Calculated properties

* PtIr2O6(110) surface in P4_2/mnm: DFT (r2SCAN) surface energy per unit area 1.52 J/m2
* KNd2CuS4 in Cmcm, gap: HSE06, wavelength: 589, thickness: 500: an independent-particle absorption spectrum (r2SCAN, shifted to HSE06's gap) (remark: 4f levels left out) theoretical absorption onset offset E_onset − Eg 0.54 eV, refractive index n (λ = 589 nm) 2.56, refractive-index anisotropy at 589 nm 0.189